Calculated properties

At the PBEsol level, RbLiZnO2 [P3m1] shows a computed minimum direct band gap of 1.785 eV.
At the DD-RSH-CAM level, Al2Te5 [Cc, no. 9] (cell parameters taken from In2Te5) shows a computed minimum direct band gap of 1.486 eV.
At the GW (G₀W₀@HSE06) level, AlGa2Sb2As [Imm2, no. 44] shows a computed minimum direct band gap of 1.770 eV.
At the HSE06 level, BiO2 [C2/c, no. 15] (remark: doubtful: this method may have relaxed the cell to another structure than the given one) shows a computed minimum direct band gap of 2.682 eV. Experimentally, it has an optical gap of 2.0 eV (monoclinic, powder, UV-Vis diffuse reflectance).